Task: estimate the r2SCAN+rVV10 shifted to the HSE06 gap result for BaMgSiSe4 (#11).
Answer: long-wavelength index of refraction 2.37, clamped-ion dielectric permittivity ε(∞) 5.62, optical constant n at 589 nm 2.50, zero-frequency electronic birefringence Δn(0) 0.070, optical anisotropy Δn (589 nm) 0.068 and lowest photon energy with direct absorption coefficient α_dir ≥ 1 μm⁻¹ 3.36 eV